DFT results

## the aqueous oxidation of the Ge-Ge bond of Ge(OGeH3)3-GeH3 (a cluster model of germanium under its native oxide) by HO2⁻, 3 further explicit waters, etchant at 1 mol/L, multistep oxidation
ωB97M-V/SMD//B3LYP-D4 results
remark: this method missed its lab check; the change with temperature is unreliable; probably too high, as this functional overestimates saddles with a long O-O bond; ωB97M-V's barriers for Ge and SiGe are far above those from measured etch rates
Gibbs energy barrier at 80 °C (largest rise from the reactants or any minimum reached first): 87.9 kJ/mol
log10 of the Eyring rate per bond in s⁻¹ (80 °C, 1 mol/L of etchant): -0.1

## Si₃N₄/GaN system (polar GaN orientations), Si atom (bonded to 3 N at 1.75 to 1.85 Å and 2 Si at 2.28 to 2.47 Å; 1.3 Å from the defect's centre; 4.7 Å into the amorphous Si3N4 from the interface at the N face (000-1) of GaN) at an N vacancy (charge -1; 5.3 Å into the amorphous Si3N4 from the interface at the N face (000-1) of GaN) in a stack
PBEsol ΔSCF on HSE06 geometries results
remark: atoms' shifts narrowly missed their lab check; one small model of the interface; the frozen core made Si's shifts 12% too large in test molecules
core-level Si 2p binding-energy shift (relative to the mean line inside the amorphous Si3N4 without the defect): -1.78 eV
initial-state part of the Si 2p shift (relative to the mean line inside the amorphous Si3N4 without the defect): -1.34 eV
final-state (screening) part of the Si 2p shift (relative to the mean line inside the amorphous Si3N4 without the defect): -0.44 eV